MgHBr [R-3m] by r2SCAN+rVV10 → volume 18 Å3/atom
BeAg2SiO4 [C222_1] by DFT-r2SCAN → volume 11 Å3/atom